Simulation summary

BEEF-vdW predicts that orthorhombic VFe₂Pd₆ (space group Fmmm, #69) (remark: doubtful) has a magnetic moment of 0.58 μB per atom.
r2SCAN gives trigonal Eu₂H₃Cl (space group P-3m1, #164) (biaxially strained by +0.8% in the (0001) plane) a largest single-site spin moment (m_max) of 6.756 μ_B, a strain-induced change in total energy of 0.683 meV atom⁻¹ and a mean in-plane stress σ_∥ (positive = tensile) of 0.859 GPa.
OFR2 gives rhombohedral Fe₆Si (space group R-3m, #166) a density of electronic states g(E) within roughly 0.2 eV on either side of the Fermi level of 0.800 states/eV per atom, a degree of spin polarisation around E_F of 6.78 % and a largest single-site spin moment (m_max) of 2.300 μ_B.
rigid-ion Morse (force field) predicts that ZnAl2O4 spinel (space group Fd-3m) (-0.5% uniaxial strain along [110]) has a strain-induced change in total energy of 0.177 meV atom⁻¹ and a longitudinal stress in uniaxial tension (+) or compression (−) of -1.228 GPa.
HSE06 predicts that monoclinic Cu₂CdSiSe₃Te (space group Cm, #8) has a calculated E_gap of 1.41 eV.
r²SCAN-L gives triclinic Ag₄TeSe₂ (space group P1, #1) a calculated E_gap of 0.00 eV.
TASK gives monoclinic ordered RbTe₀.₇₅Se₀.₂₅ (space group Pm, #6) a calculated E_gap of 1.74 eV.
Stillinger-Weber (force field) predicts that Hg7S2Te5 (space group R3m) has a frequency of the lowest Γ-point optical mode (negative values denote imaginary frequencies) of 17.00 1/cm.
r2SCAN predicts that W2MoNi (space group Fm-3m) (on the lattice of Ti2MoNi) has a magnetic moment of 0.00 μB per atom.
r2SCAN gives hexagonal SrNbB₄ (space group P6/mmm, #191) (remark: without LO-TO splitting) a highest optical phonon frequency at Γ of 754 1/cm.
evGW0@r²SCAN gives cubic K₂NaNF₆ (space group Fm-3m, #225) a calculated E_gap of 6.22 eV.
MS-B86bl gives rhombohedral MgLa₂MoO₆ (space group R-3, #148) a density of electronic states g(E) within roughly 0.2 eV on either side of the Fermi level of 0.446 states/eV per atom, a degree of spin polarisation around E_F of 100 % and a largest single-site spin moment (m_max) of 1.573 μ_B.
r2SCAN predicts that tetragonal Hf₃Fe (space group P4/mmm, #123) has an atomic volume of 18.9 Å3/atom.
LDA predicts that Sc2BiSe (space group R3m) has a density of electronic states g(E) within roughly 0.2 eV on either side of the Fermi level of 0.671 states/eV per atom and a mean magnitude of the group velocity on the Fermi surface of 3.020 10⁵ m/s.
PET-OMat-S (machine-learned potential) gives hexagonal CeNiSi (space group P6₃/mmc, #194) a polycrystalline shear modulus in the Voigt-Reuss-Hill approximation of 31.89 GPa, a VRH-averaged elastic modulus E of 86.37 GPa, a C11 of 155.9 GPa, a C12 of 100.5 GPa, a C13 of 70.82 GPa and a C33 of 115.4 GPa.
MACE-MPA-0 (machine-learned potential) predicts that SrScFe4Ge4 (space group C2/m) has a frequency of the lowest Γ-point optical mode (negative values denote imaginary frequencies) of 39.07 1/cm.
PET-OMat-S (machine-learned potential) gives Ni2CuAl (space group P4/mmm) a frequency of the lowest Γ-point optical mode (negative values denote imaginary frequencies) of 174.6 1/cm.
HSE06 predicts that cubic Ti₆AlSnC₂ (space group Fm-3m, #225) has a density of electronic states g(E) within roughly 0.2 eV on either side of the Fermi level of 0.450 states/eV per atom.
mBJ gives monoclinic Pb₃Mg₃S₂Se₄ (space group Cm, #8) a reciprocal of the direction-averaged inverse hole effective mass of 0.804 m0.
PBEsol gives orthorhombic Fe₂Mn₅ (space group Immm, #71) (remark: doubtful) a magnetic moment of 0.07 μB per atom.
HSE06 gives orthorhombic AgCu₂MnSe₄ (space group Fmm2, #42) a largest single-site spin moment (m_max) of 4.073 μ_B.
PBEsol predicts that tetragonal Sr₂PdH₄ (space group I4/mmm, #139) has an average electron effective mass of 0.42 m0.
WC gives Zn4S3Te (space group R3m) (at 2 GPa) an atomic volume of 20.6 Å3/atom.
r2SCAN predicts that cubic BaNbO₃ (biaxially strained by -0.5% in the (111) plane) has a calculated E_gap of 0.00 eV.
r2SCAN gives tetragonal Sc₃Cu₂Cd (space group P4/mmm, #123) a C33 of 115.2 GPa, a C44 of 59.84 GPa, a Poisson's ratio from the Hill-averaged bulk and shear moduli of 0.284, a polycrystalline longitudinal sound velocity of 5.064 km s⁻¹, a transverse elastic wave velocity in the polycrystal of 2.780 km s⁻¹ and a θ_D from elastic constants of 348.6 K.
r²SCAN+rVV10 predicts that tetragonal HfFeSi (space group P4/nmm, #129) has a formation energy of -0.59 eV/atom.
MACE-MPA-0 (machine-learned potential) predicts that trigonal Co₂NiPd₃ (space group P3m1, #156) has an atomic volume of 13.4 Å3/atom.
PET-OMat-S (machine-learned potential) predicts that monoclinic TiPd₂CoSi₄ (space group Pm, #6) (remark: without LO-TO splitting) has a highest optical phonon frequency at Γ of 417 1/cm.
LDA gives L12 PtNi3 (space group Pm-3m) (+2% biaxial strain in the (111) plane) a density of electronic states g(E) within roughly 0.2 eV on either side of the Fermi level of 1.684 states/eV per atom, a mean magnitude of the group velocity on the Fermi surface of 2.461 10⁵ m/s, a degree of spin polarisation around E_F of -59.15 %, a largest single-site spin moment (m_max) of 0.658 μ_B, a strain-induced change in total energy of 12.69 meV atom⁻¹ and a mean in-plane stress σ_∥ (positive = tensile) of 9.174 GPa.
r2SCAN gives CaPdSi3 (space group Cmmm) (on the lattice of CaNiSi3) an average nearest-neighbor distance of 2.429 Å and a mean distance between the palladium site and the 5 closest atoms of 2.339 Å.
r²SCAN+rVV10 predicts that a 2D sheet of ordered ReSSe₀.₅Te₀.₅ (remark: doubtful: it includes the strain energy of another functional's geometry) has a formation energy of -0.24 eV/atom.
RS-DDH predicts that triclinic C₁₀H₁₆O₅ (space group P1, #1) (at 2 GPa) has a calculated E_gap of 9.16 eV.